cubic metallic rhodium (space group Fm3̄m), atomic Cl_ads on the (111) face, unreconstructed stepped (332) surface with 12.3 Å wide terraces separated by close-packed, {111}-microfaceted B steps, one Cl every 8.0 Å along the step direction by r2SCAN+rVV10 on rescaled PBEsol geometries (remark: this method missed its lab check; run without spin, though the metal is nearly magnetic) => step-edge binding energy E_b (most favourable terrace site to most favourable step site, positive for attraction to the step) 0.18 eV, step energy change Δβ per unit length (Cl moved from terrace to step) -23 meV/Å, base-10 logarithm of the occupation of the most favourable step site relative to the most favourable terrace site (dilute Boltzmann approximation, 25 °C) 3.1, base-10 logarithm of the occupation of the most favourable step site relative to the most favourable terrace site (dilute Boltzmann approximation, 200 °C) 1.9, base-10 logarithm of the occupation of the most favourable step site relative to the most favourable terrace site (dilute Boltzmann approximation, 400 °C) 1.4
AlH(CH₃)₂* → Al(CH₃)₂* + H* on Sc-precovered Al/Sc-terminated Al₃Sc(111) (10.3 Sc/nm²), simulation cell of 1.16 nm² in the surface plane by rev-vdW-DF2 => stretched Al-H bond length in the TS geometry (bond breaking) 2.15 Å, modulus of the imaginary harmonic frequency of the transition structure on a rigid slab 319 cm⁻¹, transition-state net Bader charge of the adsorbate -1.93 e, E_ZPE(TS) − E_ZPE(IS) -0.10 eV
c-boron nitride, N self-interstitial, charge 0, D2 but nearly D2d symmetry, local vibrational mode: the highest of 2, mainly a stretch of N-N by PBEsol at r2SCAN's lattice => harmonic frequency 1686 cm⁻¹
hydrogen interstitial near the heterointerface of an amorphous Al₂O₃ film on amorphous InGa₃Zn₂O₈, 5.5 Å from interface 2 in a-InGa₃Zn₂O₈, bonded to 1 O for q = +1 and to 2 Ga for q = -1, E_F at the VBM of a-InGa₃Zn₂O₈, relative to H₂ molecules by HSE06 (remark: one site in one model; its depth differs with its charge; not checked against measurements) => formation energy of the defect with charge q = +1 -3.38 eV, formation energy of the defect with charge q = -1 3.86 eV
step CH₂NH₂* → CH₂* + NH₂* on the (001) surface of η2-CuAl (b < c < a) with Al/Cu termination by r2SCAN+rVV10//rev-vdW-DF2 (remark: not checked against measurements) => ΔE of reaction with adsorbates at infinite separation -0.26 eV
adjacent substitutional niobium (on the molybdenum site) and chlorine (on the sulfur site) in free-standing monolayer 2H-MoS₂ by r2SCAN+rVV10 (remark: not checked against measurements) => binding energy (neutral defects, positive means attraction) 1.75 eV
hydroxylated monoclinic ZrO₂(1̄11) surface (4.5 bridging OH/nm²), O atom (bonded to H and S; donating an H bond to O) of intact adsorbed MeSO3H, coverage 0.75 × 10¹⁴ cm⁻² by PBEsol ΔSCF on r2SCAN+rVV10 geometries (remark: not checked against measurements; at best metastable, as a reacted form is lower; a bond of the surface opens) => core-level O 1s binding-energy shift (relative to O bonded to H and S in gaseous MeSO3H) -2.46 eV
indium zinc oxide (amorphous, 2 In per 1 Zn), O atom (bonded to 2 In and 2 Zn; 3.03 Å from the defect) at an O vacancy (charge +2; the missing O was bonded to 3 In; nearest metals In at 2.1 Å, In at 2.5 Å, In at 2.8 Å, Zn at 3.0 Å and Zn at 3.3 Å) by LAK on r2SCAN geometries (remark: such values missed their lab check; a learned potential made the glass; includes a lasting rearrangement of the glass) => ¹⁷O quadrupole coupling C_Q (eQV_zz/h) 3.27 MHz